{"formula": "SbTi", "sg": "Fm-3m, #225", "xc": "r²SCAN", "volumetric mass density [g cm⁻³]": 6.38, "energy relative to competing phases [meV/atom]": 163, "energy of cohesion [eV/atom]": 4.02, "total density of states (TDOS) at EF [per eV per atom]": 0.70}
{"formula": "CGaNb3 (130) surface", "sg": "Cmcm, #63", "xc": "RPBE", "ΔE_H (RPBE) [eV]": -1.12}
{"formula": "BiS6Sc3", "sg": "P2_1/m, #11", "xc": "r2SCAN+rVV10", "energy of the next band above the CBM at the same k-point, relative to the CBM [eV]": 0.38, "minimum energy spacing between the highest and second-highest valence bands near the band edge [eV]": 0.07, "hole effective mass in the lightest direction [mₑ]": 0.58, "largest principal effective mass of holes [mₑ]": 1.93, "depth of the highest opposite-spin valence state below the valence band maximum [eV]": 0.00, "vertical energy spacing from the valence band edge to the next band below [eV]": 0.19}
{"formula": "CdCsN3O6", "sg": "R3, #146", "xc": "HSE06", "theoretical min. direct gap [eV]": 4.23}
{"formula": "BaMg6Si2", "sg": "P4/mmm, #123", "xc": "r²SCAN", "incompressibility [GPa]": 46}
{"formula": "GeHoTi", "sg": "P4/nmm, #129", "xc": "r²SCAN", "volumetric mass density [g cm⁻³]": 7.63, "energy relative to competing phases [meV/atom]": -52, "total density of states (TDOS) at EF [per eV per atom]": 0.37}
{"formula": "LaMgRu", "sg": "Cmce, #64", "xc": "r²SCAN", "magnetic moment per atom [Bohr magnetons per atom]": 0.0}
{"formula": "HfTa2N", "sg": "P4/nmm", "case": "(001) surface", "xc": "PET-MAD, on structures that it relaxed and DFT didn't", "remark": "on (001), next to Hf and N", "H2 dissociation barrier starting from the gas-phase molecule, with energies and relaxed structures from a machine-learned interatomic potential [eV]": 0.65, "energy of the H2 dissociation transition state, optimised and evaluated with a machine-learned interatomic potential [eV]": 0.65, "H2 dissociation final-state energy EFS (adjacent fragments, ML potential energies and geometries) [eV]": 0.49}
{"formula": "Bi4HgSe7", "sg": "C2/m, #12", "xc": "r2SCAN+rVV10, with faces that a learned potential relaxed and DFT didn't", "E_form of a 5 nm particle from MLFF-relaxed slabs not re-relaxed in DFT [eV/atom]": -0.308}
{"formula": "Ge2Ni5", "sg": "P6_3cm, #185", "xc": "r²SCAN", "theoretical band gap Eg [eV]": 0.0}
{"formula": "Ca4Al15", "sg": "R-3m", "xc": "r²SCAN", "magnetic moment per atom [Bohr magnetons per atom]": 0.0}
{"formula": "MnO6Pb2Te", "sg": "Fm-3m, #225", "xc": "r2SCAN+U", "E_f [eV/atom]": -1.5}
{"formula": "LaSn2", "sg": "Cmmm, #65", "xc": "r2SCAN+rVV10", "Wulff shape elongation": 1.01, "flatness of the crystal's equilibrium form": 1.16, "relative area of the most exposed facet family in the Wulff construction [%]": 36, "average surface energy of the equilibrium crystal shape [J m-2]": 0.85, "nanoparticle formation energy (size 5 nm) [eV/atom]": -0.557, "Wadell sphericity of the Wulff polyhedron": 0.95}
{"formula": "Mn2Se4Zn", "sg": "Fd-3m, #227", "xc": "r2SCANh", "magnetic moment per atom [Bohr magnetons per atom]": 1.1}
{"formula": "Ba2CrN3 (010) surface", "sg": "Cmce, #64", "case": "slab: large", "xc": "learned potential, on a structure that it relaxed and DFT didn't", "sulfur adsorption energy predicted by a machine-learning interatomic potential on a structure optimised by the potential rather than by DFT [eV]": -2.20}
{"formula": "Fe7O15Ti3", "sg": "Cc, #9", "xc": "r²SCAN", "E_f [eV/atom]": -2.2}